First-principles data

We ran r2SCAN shifted to the HSE06 gap on LaY₃N₄ (space group P2/c, No. 13) and found that its refractive index at 589 nm (at 40° from a) is 2.82, its refractive index at 589 nm (along b) is 2.82 and its refractive index at 589 nm (at 20° from c) is 2.88.

When Nb₁₅MoO₄₀F (space group C2, No. 5) is calculated with r2SCAN shifted to the HSE06 gap, the refractive index at 589 nm (along b) is 2.20, the refractive index at 589 nm (at 16° from a) is 2.27 and the refractive index at 589 nm (at 40° from c) is 2.35.

We ran r2SCAN shifted to the HSE06 gap on ZnPdTeO₆ (space group P3̄1c, No. 163) and found that its refractive index at 589 nm (across c) is 2.55 and its refractive index at 589 nm (along c) is 2.25.

We ran r2SCAN+rVV10 shifted to the HSE06 gap on Rb3PrPm2Te6 (space group C2/m) and found that its refractive index at 589 nm (perpendicular to the ab plane) is 2.60, its refractive index at 589 nm (along b) is 2.92 and its refractive index at 589 nm (along a) is 2.92.

When NdVO₃ (space group P1̄, No. 2) is calculated with r2SCAN+U shifted to the HSE06 gap, the refractive index at 589 nm (at 32° from c) is 2.18, the refractive index at 589 nm (at 52° from a) is 2.22 and the refractive index at 589 nm (at 44° from b) is 2.54.

When VPS₄ (space group C2/m, No. 12) is calculated with r2SCAN+rVV10 shifted to the HSE06 gap, the refractive index at 589 nm (along b) is 3.36, the refractive index at 589 nm (nearly perpendicular to the bc plane) is 2.71 and the refractive index at 589 nm (at 5° from c) is 4.79.

When Ga2Te2ICl (space group Cm) is calculated with r2SCAN+rVV10 shifted to the HSE06 gap, the refractive index at 589 nm (at 20° from c) is 2.47, the refractive index at 589 nm (at 23° from a) is 2.57 and the refractive index at 589 nm (along b) is 2.78.

We ran r2SCAN+U+rVV10 shifted to the HSE06 gap on Rb₂CuCoBr₆ (space group P1̄, No. 2) and found that its refractive index at 589 nm (at 32° from a) is 2.36, its refractive index at 589 nm (at 32° from b) is 2.43 and its refractive index at 589 nm (perpendicular to the ab plane) is 2.71.

When K2IF5 (space group P-1) is calculated with r2SCAN shifted to the HSE06 gap, the refractive index at 589 nm (at 39° from a) is 1.43, the refractive index at 589 nm (at 51° from a) is 1.64 and the refractive index at 589 nm (at 36° from b) is 1.64.

We ran r2SCAN shifted to the HSE06 gap on MgSbF₆ (space group R3̄, No. 148) and found that its refractive index at 589 nm (across c) is 1.06 and its refractive index at 589 nm (along c) is 0.73.

When K₂HgSnPo₄ (space group I4̄2m, No. 121) is calculated with r2SCAN+rVV10 shifted to the HSE06 gap, the refractive index at 589 nm (across c) is 3.40 and the refractive index at 589 nm (along c) is 5.17.

We ran r2SCAN shifted to the HSE06 gap on ZnNpF₆·3H₂O (space group C2/c, No. 15) and found that its refractive index at 589 nm (along b) is 1.53, its refractive index at 589 nm (at 28° from c) is 1.55 and its refractive index at 589 nm (at 30° from a) is 1.57.

We ran r2SCAN+rVV10 shifted to the HSE06 gap on VS₂ (space group R3m, No. 160) and found that its refractive index at 589 nm (across c) is 3.79 and its refractive index at 589 nm (along c) is 3.23.

When Li₅SbSe₄ (space group Immm, No. 71) is calculated with r2SCAN shifted to the HSE06 gap, the refractive index at 589 nm (along a) is 3.28, the refractive index at 589 nm (along b) is 3.15 and the refractive index at 589 nm (along c) is 3.05.

We ran r2SCAN shifted to the HSE06 gap on CaPdF₅ (space group Immm, No. 71) and found that its refractive index at 589 nm (along a) is 3.52, its refractive index at 589 nm (along b) is 1.78 and its refractive index at 589 nm (along c) is 1.63.

When RbSrAsS4 (space group P21/m) is calculated with r2SCAN+rVV10 shifted to the HSE06 gap, the refractive index at 589 nm (at 42° from c) is 2.11, the refractive index at 589 nm (along b) is 2.16 and the refractive index at 589 nm (at 24° from a) is 2.17.